Ta<sub>2</sub>ZnN<sub>4</sub> (space group Fd-3m, no. 227), neutral N-site vacancy (VN), 28 atoms/cell | HSE06 hybrid DFT | computed largest eigenvalue gap in the neighborhood of the Fermi level 0.638 eV | computed energy separation between the highest filled and lowest empty states 0.000 eV
LaOH(11-20) slab (space group R-3m, no. 166), 10.0 Å thick film | HSE06 hybrid DFT | specific surface energy 0.84 J/m2
AgPt<sub>2</sub> (space group I4/mmm, no. 139) | r2SCAN meta-GGA | lattice parameter along the a axis 2.757 angstrom | lattice constant c 12.52 angstrom
RuCs<sub>2</sub>Cl<sub>2</sub>Br<sub>4</sub> (space group I4/mmm, no. 139), neutral Cl-site vacancy (VCl), 36 atoms/cell | MS1 | net μ<sub>spin</sub> per cell 6.997 Bohr magnetons | maximum local spin moment 1.477 Bohr magnetons
Ga3AlN2As2 (space group P3m1), Si substituting for As (next to 1 Al and 3 Ga), 1 in 8 | DFT-LDA | near-Fermi-level density of states (DOS, window half-width ≈ 0.4 eV) 0.150 states/eV per atom
ReWSeS<sub>3</sub>, sheet | r2SCAN meta-GGA | near-Fermi-level density of states (DOS, window half-width ≈ 0.4 eV) 0.398 states/eV per atom
Ga<sub>2</sub>Ag<sub>2</sub>TeSe<sub>3</sub> (space group P1, no. 1) | HSE06 hybrid DFT (remark: doubtful: it includes the strain energy of another functional's geometry) | formation energy -0.39 eV per atom
Si2S (space group P21/m) | DFT-LDA | computed energy band gap 0.00 eV